Mg2Cu3S4Te (R3m, #160), ε_[0001] = +1.5%, uniaxial
functional: PET-OMat-S (machine-learned potential)
lowest zone-center optical phonon frequency (negative if imaginary): 22.55 cm⁻¹

V4GaGe (P4/mmm), -2% biaxial strain in the (001) plane
functional: SevenNet-l3i5 (machine-learned potential)
lowest zone-center optical phonon frequency (negative if imaginary): 111.7 cm⁻¹